With r2SCAN+rVV10 with HSE06 band edges, we obtain for Mg on the Zn site in tetragonal MgCdZn2Se4 (space group I-42m, No. 121) (defect formation energy minimized over growth conditions) a formation energy in the 0 charge state with the Fermi level at the valence band maximum of 0.00 eV.

Calculations on a rhombohedral Y2Rh3Pt(0001) slab (space group R-3m, No. 166) (Pt-terminated, with Y beneath) with r²SCAN yield a vacuum work function of 3.64 eV.

With r²SCAN, we obtain for a hexagonal TmFe4B(10-11) slab (space group P6/mmm, No. 191) (terminated by a half layer of Tm, with Fe beneath) (remark: 4f moments left out) a site-projected magnetic moment of the outermost Fe atoms of 3.00 Bohr magnetons.

Calculations on Hf on the Ag site in monoclinic CsAgHfTe3 (space group P2_1/m, No. 11) (defect formation energy minimized over growth conditions) with r2SCAN+rVV10 with HSE06 band edges yield an E_form (EF at midgap) of 1.22 eV.

With r²SCAN, we obtain for the (010) surface of Sn2P2S6 (space group Pc) (ending in half a plane of S over half a plane of S and SnP) a surface energy per unit area of 0.10 J/m².

Calculations on a monoclinic MnNb2Se4(20-1) slab (space group C2/m, No. 12) (Se-terminated, with Se and Nb beneath) with r²SCAN yield a perpendicular relaxation of the outermost selenium atoms away from the slab's central plane of 0.03 Å.

Calculations on Se on As's site in CaCuAs (space group P63/mmc) (in the growth that favours it most) with r2SCAN with HSE06 band edges yield a formation energy in the +1 charge state with the Fermi level at the valence band maximum of 1.66 eV and a formation energy in the 0 charge state with the Fermi level at the valence band maximum of 2.16 eV.

With r2SCAN+U+rVV10, we obtain for the (0001) surface of Cs3Cr2Cl9 (space group P63/mmc) (ending in Cs over 3 Cl) an average surface stress (fxx + fyy)/2 (positive in tension) of 0.1 N/m.